Simulation summary

When the surface reaction AlHF_ads → AlH_ads + F_ads on RhAl(110), Al/Rh termination is calculated with harmonic transition-state theory on RPBE//rev-vdW-DF2, the log10 of the site-normalized backward rate constant in s⁻¹ at unit coverages, 300 °C is 11.1. When gaseous MoOCl(NMe2) (name: chloro(dimethylamido)oxomolybdenum) is calculated with ωB97X-D3(BJ) (remark: a ground state's spin is unsure), the Hirshfeld atomic charge of Mo is 0.70 e, the Hirshfeld atomic charge of O is -0.36 e, the Hirshfeld atomic charge of Cl is -0.28 e, the q_Hirshfeld(NMe2) is -0.06 e, the net Hirshfeld spin population at the Mo site is 1.79 and the net Hirshfeld spin population at the O site is -0.01. When the aqueous conversion of [Hf(O2)(OH)3(H2O)2]⁻ (distorted pentagonal bipyramidal, singlet, ligand bound by 2 O) to [Hf(O2)(OH)3(H2O)]⁻ (trigonal prismatic, singlet, ligand bound by 2 O) (balanced by liquid water; ligand, in any protonation state: peroxide) is calculated with PBE0-D3(BJ)/SMD//B3LYP-D4 with no outer waters (remark: not checked against measurements), the standard Gibbs energy change at 25 °C is -1.7 kJ/mol. When SiH2OC(CH3)(CHC(CH3)(O)) adsorbed on Mo(110) is calculated with rev-vdW-DF2, the Bader charge on the adsorbate (net) is -1.78 e, the work function change upon adsorption at one adsorbate per 1.12 nm² is -0.72 eV and the largest harmonic frequency of the adsorbed species is 3026 cm^-1. We ran B3LYP-D4/C-PCM on the second intermediate in the aqueous cleavage of the Ge-H bond of Ge(OH)3-H by F⁻ (3 further explicit waters, etchant at 1 mol/L, associative path; at this point: with the bond broken and a new group on the center) and found that its Ge–H_LG distance (LG: leaving group) is 3.454 angstrom, its length of the new Ge-F bond is 1.774 angstrom and its new bond–leaving group bond angle is 133 °. We ran HISS + transition-state theory with r2SCAN prefactors on one H substituting for O in amorphous In-Ga-Zn oxide (In:Ga:Zn = 4:2:3) (mean across sites) (remark: a learned potential made the glass; not checked against measurements; in r2SCAN it would probably ionise first at some sites) and found that its log10(rate/s⁻¹) at T = 100 °C, metal-bound H hopping to another metal by the lowest-barrier path, charge +1 is -12.2, its log10(rate/s⁻¹) at T = 250 °C, metal-bound H hopping to another metal by the lowest-barrier path, charge +1 is -5.0 and its log10(rate/s⁻¹) at T = 400 °C, metal-bound H hopping to another metal by the lowest-barrier path, charge +1 is -0.9. When SbI3 on the bare copper (111) surface (coverage 1.14 per nm², reacted: split into Sb (on Cu) and 3 × I (on Cu), 3 I-Sb bonds opened) is calculated with rev-vdW-DF2, the shortest bond from adsorbate Sb to surface Cu is 2.52 angstrom. We ran HSE06 ΔSCF on r2SCAN+rVV10 geometries on a Hf atom (in Cl3HfOZn; bonded to O and 3 Cl) of the adsorbed product of the step Zn-O-H* + HfCl4 → Zn-O-HfCl3* + HCl (earlier: ZnMe2 binds at O-H and loses Me as CH4, then H2O replaces the grafted group's Me with OH, releasing CH4) on α-cristobalite SiO2(101) with 4.9 single silanols per nm² (coverage 0.61 per nm²) (remark: its lab check passed, but had no case like this; its calibration, in a metal, may not carry over; the product may have lower forms; less sure for a transition metal in a compound) and found that its hafnium 4f7/2 ionisation energy referred to the adsorbate-free surface's vacuum level after calibration against a single measured line is 22.80 eV. We ran hybrid DFT (HSE06) on Si substituting for Hf in HfZrO4 (Pc) (polar orthorhombic phase, Hf and Zr in alternate (001) planes, charge -1, spin 1/2, about C1 symmetry, nucleus: Hf with 7 O at 2.11 to 2.26 Å, 3.28 Å from the atom with the most spin) (remark: the isotropic part lacks core polarization) and found that its isotropic component of the ¹⁷⁷Hf hyperfine tensor is 10.7 MHz and its ¹⁷⁷Hf dipolar HFC A_dip (A∥ = A_iso + 2A_dip) is 0.83 MHz. When an O atom (bonded to 1 In and 2 Zn; 3.40 Å from the defect) at an O vacancy (charge 0; the missing O was bonded to 2 In and 1 Zn; nearest metals Zn at 1.7 Å, In at 1.8 Å, In at 2.2 Å, Zn at 2.7 Å and Zn at 3.1 Å) in amorphous InGaZnO4 is calculated with DFT (r2SCAN) (remark: not checked against measurements; a learned potential made the glass; with the core hole its sign may differ), the initial-state oxygen 1s core-electron binding energy minus its mean value in the film without defects is -0.60 eV and the O 1s binding energy shift without final-state effects, relative to the same atom in the absence of the defect is -0.04 eV. We ran rev-vdW-DF2 on the Al-terminated RuAl(100) surface with one Al atom at 5.8 Å depth replaced by F (remark: this method missed its lab check on pure metals) and found that its formation energy of substitutional F on the Al site relative to HF(g) − 1/2 H2(g) and Al(s) is 5.73 eV. When the gas-phase dissociative ionization e⁻ + SiCl4 → SiCl3 + Cl⁺ + 2 e⁻ is calculated with ωB97M-V//ωB97X-D3(BJ) (remark: not checked against measurements), the thermochemical reaction threshold ΔE(0 K) is 17.73 eV. When Hf0.5Zr0.5O2:Ti (Pca2₁, Ti on 6.25% of cation sites) ((111) layer strained biaxially by 0%, random alloy modelled by a single Hf15Zr15Ti2O64 SQS, no domain walls, long axis as 1 and polarization direction as 3, fluorite taken as the nonpolar reference) is calculated with DFT (PBEsol) (remark: not checked against measurements), the C11 is 341 GPa, the C22 is 376 GPa, the C33 is 367 GPa, the C23 is 119 GPa, the C13 is 96 GPa and the C12 is 129 GPa. When the aqueous cleavage of the Si-O bond of Si((CH2)3NH2)(OH)2-OSiH3 (a cluster model of a low-k film or a silane's monolayer) by OH⁻ (with 3 extra explicit water molecules and 1 M etchant, via an associative route) is calculated with ωB97M-V/C-PCM//B3LYP-D4 (remark: this method missed its lab check), the complexation free energy at 25 °C (reactant complex minus separated reactants) is -7.3 kJ/mol, the free energy of the Si–O bond-forming transition state TS1 relative to the isolated reactants at 25 °C is 49.3 kJ/mol, the Gibbs energy of the addition intermediate at 25 °C measured from the isolated reactants is 27.8 kJ/mol, the Gibbs free energy of TS2 (Si–O bond cleavage) relative to the separated reactants at 25 °C is 45.4 kJ/mol and the ΔG(separated reactants → product complex) at 25 °C is -6.4 kJ/mol. When N substituting for O adjacent to N substituting for O in alpha-Al2O3 (charge 0, C1 symmetry, atom: one of the defect's two N, with 1 N and 4 Al as neighbours) is calculated with DFT (r2SCAN), the highest single-atom vibrational wavenumber with all other atoms frozen is 760 cm^-1, the Einstein wavenumber along the intermediate principal axis (all other atoms fixed) is 648 cm^-1 and the lowest principal Einstein frequency of the atom with the rest of the lattice held fixed is 472 cm^-1. We ran r2SCAN-D4/SMD//B3LYP-D4 on the aqueous-phase scission of the Si-O linkage by HF with H3O⁺ in the Si(CH3)2(OH)-OSi(OH)3 cluster representing a low-κ organosilicate dielectric (3 additional explicit water molecules, 1 M preassociated etchant, direct pathway without adduct formation) (remark: this method missed its lab check) and found that its complexation free energy at 25 °C (reactant complex minus separated reactants) is 8.0 kJ/mol, its ΔG(25 °C) for separated reactants → TS (Si–O cleavage with Si–F formation and 3 H transfers) is 72.3 kJ/mol and its ΔG(separated reactants → product complex) at 25 °C is 4.4 kJ/mol.